DFT results

r²SCAN+rVV10 predicts that polar orthorhombic (Pca21) HfO2 with Ba on 3.12% of the cation sites and compensating vacancies on 1.56% of the O sites (stress-free, one quasi-random Hf31BaO63 cell, uniform polarization reversal through the tetragonal structure) (remark: this method missed its lab check; real films switch at far lower fields) has an intrinsic coercive field from max. dE/dP along the path, forward switching of 15.9 MV/cm and a theoretical intrinsic coercivity from the steepest slope of the polarization-reversal path, backward of 9.2 MV/cm. PBEsol gives La–Ti co-doped polar o-phase HfO2 (Pca2_1) with La on 12.5% and Ti on 6.25% of cation sites, compensated by vacancies on 3.12% of O sites (stress-free, one quasi-random Hf26La4Ti2O62 cell, uniform polarization reversal with oxygen crossing the cation planes, through Pbcm) (remark: the same calculation in r2SCAN+rVV10 missed its lab check; the polar phase is strongly distorted; includes an atom's hop to another site; real films switch at far lower fields) an intrinsic coercive field from max. dE/dP along the path, forward switching of 21.2 MV/cm and a theoretical intrinsic coercivity from the steepest slope of the polarization-reversal path, backward of 17.1 MV/cm.